Computed values

## Al2Ge2O7 [#15]
r²SCAN results
D_calc: 4.10 g/cc
energy above the lowest-energy combination of other phases: 28 meV/atom
cohesive energy (E_coh): 5.64 eV/atom